[r2SCAN] LaYO2 (R-3m), at 4.5 GPa: change in volume = -4.145 %
[HSE06] zircon scandium orthovanadate, at 6 GPa: change in volume = -3.335 %
[r2SCAN] SrAgBi (I41md), at 4 GPa: change in volume = -7.846 %
[r2SCAN] scheelite-type zirconium orthosilicate, at 10 GPa: change in volume = -3.686 %
[r2SCAN] hexagonal cadmium(II) sulfide, at 3 GPa: change in volume = -4.345 %
[r2SCAN] Cs3RbS2 (P-4m2), at 1.5 GPa: change in volume = -7.678 %
[r2SCAN] LuBiO3 (R-3), at 6 GPa: change in volume = -5.822 %
[PBEsol] Fe3CoMn2 (P4/mmm), at 2.5 GPa (remark: doubtful): change in volume = -1.123 %
[r2SCAN] rutile-type ZrO2 (P42/mnm), at 2 GPa: change in volume = -0.930 %
[r2SCAN] GaAl2Sb3 (I-4m2), at 1.5 GPa: change in volume = -2.536 %
[r2SCAN] B2AsN (P-4m2), at 2 GPa: change in volume = -0.958 %
[r²SCAN+D3(BJ)] PtSSe (P3m1), at 4 GPa: change in volume = -9.232 %
[r2SCAN] GaAlAsSb (P3m1), at 2 GPa: change in volume = -2.922 %
[r2SCAN] Sc4S (R-3m), at 1 GPa: change in volume = -1.511 %
[r2SCAN] CuAu-ordered copper aluminum sulfide, at 6 GPa: change in volume = -5.646 %
[r2SCAN] Mg2Cd3S5 (R3m), at 2 GPa: change in volume = -3.069 %
[r2SCAN] MgZnO2 (P63mc), at 3 GPa: change in volume = -2.010 %
[r2SCAN] V2Fe (P-3m1), at 2.5 GPa: change in volume = -1.023 %
[r2SCAN] ZnHfN2 (P3m1), at 20 GPa: change in volume = -7.872 %
[r2SCAN] GaAlN2 (R-3m), at 4.5 GPa: change in volume = -1.659 %
[r2SCAN] SiGe (R3), at 7.5 GPa: change in volume = -7.675 %
[r2SCAN] RbMgSbI6 (P312), at 8 GPa: change in volume = -26.12 %
[r2SCAN] Hf2In2N (R-3m), at 12 GPa: change in volume = -8.005 %
[r2SCAN] Sn2PbSi (P3m1), at 4.5 GPa: change in volume = -7.974 %